{"formula": "amorphous InGaZnO4 (cooled at 270 K/ps)", "case": "O atom (bonded to 2 Ga and 2 Zn at 1.89 to 2.15 Å), defect-free, quenched sample 7", "xc": "r2SCAN", "remark": "such values missed their lab check; a learned potential made the glass", "NQCC C_Q for ¹⁷O [MHz]": -2.39, "quadrupolar asymmetry parameter ηQ": 0.59}